| Crystal | Space group | Functional | Remark | Formation energy [eV atom⁻¹] | observed |
|---|---|---|---|---|---|
| GaCr4B2C | P6_3/mmc, hexagonal | PBE | - | 0.0 | - |
| SnSrNa2S4 | I-42m, tetragonal | PBEsol | - | -1.2 | - |
| ScBN2 | Amm2, orthorhombic | PBEsol | - | -1.2 | - |
| Hg2PCl | P3m1 | PET-MAD-S 1.6 (machine-learned potential) | - | -0.2 | - |
| CdSnO2 | P4mm, tetragonal | r²SCAN+rVV10 | doubtful: it includes the strain energy of another functional's geometry | -1.2 | - |
| GaZr2Hf | Fm-3m, cubic | PET-OMat-S (machine-learned potential) | - | -0.1 | - |
| SnSi2O6 | C222, orthorhombic | RPBE+D3 | doubtful: it includes the strain energy of another functional's geometry | -2.1 | - |
| ordered Mg0.75Zn0.25Te | R-3m, rhombohedral | PBEsol | - | -0.6 | - |
| HoNi9Ge4 | I4/mcm | PBE | - | -0.4 | - |
| β-Sn3N4 | P63/m | PBEsol | doubtful: it includes the strain energy of another functional's geometry | 0.2 | - |
| BiCuNH | R3m, rhombohedral | LDA | - | 0.6 | - |
| Zr3Si5C4Ge4 | Pm, monoclinic | PBE | doubtful: it includes the strain energy of another functional's geometry | 0.0 | - |
| ordered Cd0.125Hg0.25Zn0.625S | Pm, monoclinic | PBE | doubtful: it includes the strain energy of another functional's geometry | -0.6 | - |
| Pd3Ag3Sb2 | I-4m2, tetragonal | AM05 | doubtful: it includes the strain energy of another functional's geometry | -0.2 | - |
| ordered Ta0.25Nb0.75As0.5Sb0.5 | Cm, monoclinic | PBE | - | -0.4 | - |
| PtBaGe | P2_13, cubic | PBE | - | -0.9 | - |
| Al6GaPAs6 | Imm2, orthorhombic | PBE | - | -0.5 | - |
| TiMoN2 | P-6 | LDA | doubtful: it includes the strain energy of another functional's geometry | -1.3 | - |
| titanium dioxide-II | Pbcn, orthorhombic | PBE | - | -3.0 | TiO2 (phase not stated): formation enthalpy = -939.7 kJ/mol (298.15 K) |
| BiSbS2I2 | Pmn2_1, orthorhombic | r²SCAN+rVV10 | doubtful: it includes the strain energy of another functional's geometry | -0.6 | - |
| SbGaS2Te | Imm2, orthorhombic | WC | doubtful: it includes the strain energy of another functional's geometry | -0.2 | - |
| VNiAs2 | Pmn2_1, orthorhombic | PBE | doubtful: it includes the strain energy of another functional's geometry | -0.3 | - |
| carbon dioxide (CO2) | P6_322, hexagonal | PBE | doubtful: it includes the strain energy of another functional's geometry | -0.6 | - |
| NiPt2TiSi4 | Pm, monoclinic | PBEsol | - | -0.6 | - |
| Cu3MgO4 | P3m1, trigonal | PW91 | doubtful: it includes the strain energy of another functional's geometry | -1.0 | - |
| silver(I) arsenate (Ag3AsO4) | P-43n, cubic | PBEsol | - | -0.5 | formation enthalpy = -634.6 kJ/mol |
| CuLi2RbO2 | I4mm, tetragonal | AM05 | - | -1.3 | - |
| Ga4C | Pm-3m, cubic | PBEsol+D3(BJ) | - | 0.6 | - |
| RbMg4YAs4 | P2/m | PBEsol | - | -0.8 | - |
| MgAu2 | I4/mmm, tetragonal | r2SCAN | - | -0.5 | - |
| GaIn2As2Sb | Imm2, orthorhombic | PBEsol | - | -0.2 | - |
| Cu5PtGd | Pnma, orthorhombic | PBE+U | - | -0.3 | - |